Calculated properties

| formula | symmetry | theory | shortest distance from Sr to its first shell of neighbours [Å] | longest distance from Sr to its first shell of neighbours [Å] |
|---|---|---|---|---|
| SrRu2S4O2 | C2 | DFT-r2SCAN | 2.486 | 2.486 |
| BaSr2CaSe4 | P2/m | DFT-HSE06 | 3.091 | 3.201 |
| Sr₂MgAlIn₂ | No. 8 | DFT-r2SCAN | 3.408 | 4.287 |